First-principles data

## [Sb(C$_{6}$H$_{5}$O$_{7}$)(OH)$_{3}$]⁻ in aqueous solution, octahedral, singlet, ligand bound by 1 alcohol O and 2 carboxyl O, protonated at carboxyl O; ligand, in any protonation state: citrate
B3LYP-D4/C-PCM with 12 explicit outer waters results
average bond distance between Sb and the ligand's alcohol O: 2.016 Å
mean antimony–carboxyl oxygen bond length: 2.119 Å
Sb–O(H) bond length (avg.): 1.965 Å
number of solute–H···OH₂ hydrogen bonds to the outer waters: 3
number of H-bonds accepted from outer-shell waters: 8